DFT results

* ZrMgN₂ in P3m1: r²SCAN net moment 0.00 μB per atom
* Ni3Sn2Sb in Immm: r²SCAN net moment 0.00 μB per atom
* BaIrZn in P63/mmc: r²SCAN net moment 0.00 μB per atom
* TaY₄CsO₉ in P2₁/m: r²SCAN+rVV10 net moment 0.00 μB per atom